Calculated properties

Compound & System & Theory & Shortest adsorbate–surface Mo–C distance (Mo of the adsorbate, C of the surface) [Å] & Shortest adsorbate–surface Cl–Ti distance (Cl of the adsorbate, Ti of the surface) [Å] & Percentage elongation of the most stretched Mo-Cl bond of the adsorbate [%] & sum of the Bader net atomic charges over the adsorbed molecule [e] \\
\hline
TiC(100) (clean surface) & MoCl5 adsorbed, surface cell area 1.21 nm² & r2SCAN+rVV10 & 2.03 & 2.45 & 8 & -0.96 \\